DFT results

amorphous HfO2 film surface with an areal OH density of 6.7/nm², reaction [C4H9O3P]H* + Hf(NEtMe)4 → [C4H9O3P]Hf(NEtMe)3* + HNEtMe (Hf(NEtMe)4 = tetrakis(ethylmethylamido)hafnium) at a full inhibitor layer of butylphosphonic acid (bound by BuPO3H2 + OH* → PC4H10O3* + H2O; 3.3 per nm²), less one molecule per cell,, 1.19 nm² cell, gas at 10 Pa by transition-state theory on HSE06-D3(BJ)//r2SCAN+rVV10 (remark: not checked against measurements; an unconfirmed saddle; one patch of a glass that a learned potential made; other bonds change too; the separated products may be too high; with estimated vibrations) => log10 of the net turnover frequency in s⁻¹ at 150 °C, neglecting competing reactions 2.1, log10 of the net turnover frequency in s⁻¹ at 250 °C, neglecting competing reactions 1.1, log10 of the net turnover frequency in s⁻¹ at 350 °C, neglecting competing reactions 0.1
amorphous Al2O3 film surface with an areal OH density of 7.2/nm², reaction O-H* + Mo(PhEt)2 → O-Mo(PhEt)(PhEt·H)* (Mo(PhEt)2 = bis(ethylbenzene)molybdenum) at a full inhibitor layer of acetylacetone (enol) (bound by Hacac + OH* → C5H7O2* + H2O; 3.6 per nm²), 1.11 nm² cell, gas at 10 Pa by transition-state theory on r2SCAN+rVV10 (remark: not checked against measurements; a higher saddle may lie on the way; crowded by its periodic images; one patch of a glass that a learned potential made; the product can fall back, so it assumes a further step that takes 1 s; the slab has a lower form; with estimated vibrations) => log10 of the net turnover frequency in s⁻¹ at 150 °C, neglecting competing reactions -48.5, log10 of the net turnover frequency in s⁻¹ at 250 °C, neglecting competing reactions -41.4, log10 of the net turnover frequency in s⁻¹ at 350 °C, neglecting competing reactions -37.4
pristine W(110), reaction [C2H6N]* + HfCpCl3 → Cl* + [C2H6N]Hf(C5H5)Cl2 (HfCpCl3 = trichloro(cyclopentadienyl)hafnium) at a full inhibitor layer of bis(dimethylamino)dimethylsilane (bound by SiMe2(NMe2)2 → SiC4H12N* + C2H6N*; 1.3 per nm²), 1.48 nm² cell, gas at 10 Pa by transition-state theory on rev-vdW-DF2//r2SCAN+rVV10 (remark: not checked against measurements; a higher saddle may lie on the way; from a constrained structure, not a true saddle; the separated products may be too high; the top may be a constrained point on the way into the layer; with estimated vibrations) => log10 of the net turnover frequency in s⁻¹ at 150 °C, neglecting competing reactions -19.6, log10 of the net turnover frequency in s⁻¹ at 250 °C, neglecting competing reactions -16.2, log10 of the net turnover frequency in s⁻¹ at 350 °C, neglecting competing reactions -13.9
amorphous TiO2 with 4.1 OH per nm², reaction O-H* + HfCp2Me2 → O-Hf(C5H5)2Me* + CH4 (HfCp2Me2 = bis(cyclopentadienyl)dimethylhafnium), 1.46 nm² cell, gas at 10 Pa by transition-state theory on optB88-vdW//r2SCAN+rVV10 (remark: r2SCAN+rVV10 missed its lab check on sticking probabilities; one patch of a glass that a learned potential made) => log10 of the net turnover frequency in s⁻¹ at 150 °C, neglecting competing reactions 4.1, log10 of the net turnover frequency in s⁻¹ at 250 °C, neglecting competing reactions 4.1, log10 of the net turnover frequency in s⁻¹ at 350 °C, neglecting competing reactions 4.0, log10 of the net turnover frequency in s⁻¹ at 450 °C, neglecting competing reactions 3.8
amorphous SiO2 film surface with an areal OH density of 4.1/nm², reaction O-[C4H12NSi]* + Hf(NO3)4 → O-Hf(NO3)3* + [C4H12NSi]NO3 at a full inhibitor layer of bis(dimethylamino)dimethylsilane (bound by SiMe2(NMe2)2 + H* → SiC4H12N* + C2H7N; 2.1 per nm²), less one molecule per cell,, 1.45 nm² cell, gas at 10 Pa by transition-state theory on r2SCAN+rVV10 (remark: not checked against measurements; one patch of a glass that a learned potential made; the reference layer relaxed to a lower form; the slab has a lower form; with estimated vibrations) => log10 of the net turnover frequency in s⁻¹ at 150 °C, neglecting competing reactions -16.1, log10 of the net turnover frequency in s⁻¹ at 250 °C, neglecting competing reactions -13.5, log10 of the net turnover frequency in s⁻¹ at 350 °C, neglecting competing reactions -11.8
pristine Ru(0001), reaction Ru(EtCp)(dmpd) → C14H19Ru* + H* (by C-H scission; Ru(EtCp)(dmpd) = (2,4-dimethylpentadienyl)(ethylcyclopentadienyl)ruthenium) at a full inhibitor layer of pyridine (bound by pyridine → pyridine*; 2.5 per nm²), 1.57 nm² cell, gas at 10 Pa by transition-state theory on r2SCAN+rVV10 (remark: not checked against measurements; assumes that the H is carried off; with estimated vibrations) => log10 of the net turnover frequency in s⁻¹ at 150 °C, neglecting competing reactions -10.4, log10 of the net turnover frequency in s⁻¹ at 250 °C, neglecting competing reactions -8.6, log10 of the net turnover frequency in s⁻¹ at 350 °C, neglecting competing reactions -7.4
OH/H-terminated Si(100)-(2×1) (one of each per dimer, all OH on the same side of the dimer row), reaction OH* + BuSH → SBu* + H2O (BuSH = butanethiol), 1.18 nm² cell, gas at 10 Pa by transition-state theory on r2SCAN+rVV10 (remark: this method missed its lab check on sticking probabilities) => log10 of the net turnover frequency in s⁻¹ at 150 °C, neglecting competing reactions -7.8, log10 of the net turnover frequency in s⁻¹ at 250 °C, neglecting competing reactions -6.7, log10 of the net turnover frequency in s⁻¹ at 350 °C, neglecting competing reactions -5.9, log10 of the net turnover frequency in s⁻¹ at 450 °C, neglecting competing reactions -5.3
amorphous Si3N4 with 4.3 NH2 and 4.3 NH per nm², reaction [C5H7O2]* + Mo(NtBu)2(NMe2)2 → NMe2* + [C5H7O2]Mo(NtBu)2(NMe2) (Mo(NtBu)2(NMe2)2 = bis(tert-butylimido)bis(dimethylamido)molybdenum) at a full inhibitor layer of acetylacetone (enol) (bound by Hacac + NH2* → C5H7O2* + NH3; 3.4 per nm²), 1.16 nm² cell, gas at 10 Pa by transition-state theory on rev-vdW-DF2//r2SCAN+rVV10 (remark: not checked against measurements; crowded by its periodic images; from a constrained structure, not a true saddle; its edge-sharing tetrahedra may be unusually reactive; one patch of a glass that a learned potential made; the final products' energy is unknown; the slab has a lower form; with estimated vibrations) => log10 of the net turnover frequency in s⁻¹ at 150 °C, neglecting competing reactions -64.7, log10 of the net turnover frequency in s⁻¹ at 250 °C, neglecting competing reactions -53.3, log10 of the net turnover frequency in s⁻¹ at 350 °C, neglecting competing reactions -45.6